{"formula": "F-decorated O vacancy near the interface of amorphous HfO2 on amorphous Al2O3", "case": "in the amorphous Al2O3, 1.9 Å away from interface 1", "xc": "HISS", "remark": "one site in one model; a lower structure may be missing; not checked against measurements", "binding energy E_b referenced to an isolated F atom, positive for a bound state, for the Fermi level at the valence band maximum of amorphous HfO2 [eV]": 2.45, "binding energy of F relative to a free F atom (positive if bound), Fermi level at midgap of amorphous HfO2 [eV]": 5.63}
{"formula": "O vacancy with added F near the interface of SiO2 on the polar faces of 4H-SiC (model 3)", "case": "0.8 Å into the a-SiO2 from interface 1, (0001) Si face of 4H-SiC in contact with SiO2", "xc": "HSE", "remark": "one site in one model; the carrier is trapped on other atoms nearby; the passivant doesn't stay bonded at the defect; not checked against measurements", "E_b(F) at constant q = -1 (vs. free F atom, E_b > 0 means bound) [eV]": 5.54}
{"formula": "dangling bond on a Si atom bonded to three N, with F added, near the interface of Si3N4 on the polar orientations of Al0.25Ga0.75N", "case": "Si3N4/Al0.25Ga0.75N interface #2 (N-polar, (000-1)), 5.1 Å on the amorphous Si3N4 side", "xc": "HSE", "remark": "one site in one model; the site was built around H, so may be tight; a lower structure may be missing; not checked against measurements", "E_b(F) at constant q = 0 (vs. free F atom, E_b > 0 means bound) [eV]": 6.49, "fluorine binding energy referenced to the free atom (Fermi energy at the Al0.25Ga0.75N valence-band maximum, positive if favourable) [eV]": 4.64, "binding energy with respect to free atomic fluorine for a mid-gap Fermi level in Al0.25Ga0.75N (positive means favourable) [eV]": 6.49, "F removal energy referenced to the free atom at E_F = E_v + E_g of Al0.25Ga0.75N (positive if bound) [eV]": 5.94}
{"formula": "an As dangling bond (backed by three Ga) with added F near the interface of HfO2 on GaAs(110)", "case": "1.1 Å into the GaAs from interface 2, the lower (110) face of GaAs against HfO2", "xc": "HSE", "remark": "one site in one model; the site was built around H, so may be tight; a lower structure may be missing; the passivant also bonds to other atoms; a nearby site is lower; a lower state of another sort isn't counted; not checked against measurements", "E_b(F) at constant q = 0 (vs. free F atom, E_b > 0 means bound) [eV]": 3.02}